## LiNbPtZn [F-43m]
LDA results
formation energy from the elements: -0.47 eV atom⁻¹

## monoclinic magnesium phosphide [#12]
HSE06 results
lattice parameter a: 15.71 angstrom
unit cell dimension b: 3.987 angstrom
c-axis length: 9.672 angstrom
ρ_calc: 2.256 g/cm³
average nearest-neighbor distance: 2.528 angstrom
β angle of the conventional unit cell: 100.6 degrees
experiment: Mg3P2 (Ia-3): density 2.05 g/cm³

## rhombohedral ordered Zr0.25Ti0.75Se2 [#166]
r²SCAN+D3(BJ) results
ρ_calc: 5.120 g/cm³
average nearest-neighbor distance: 2.569 angstrom
lattice parameter a: 7.201 angstrom
c-axis length: 18.78 angstrom
average distance from the Se site to its 3 nearest neighbors: 2.584 angstrom

## wolframite-type manganese molybdate, -2.25% biaxial strain in the (001) plane
SCAN results
largest on-site spin moment: 4.340 μB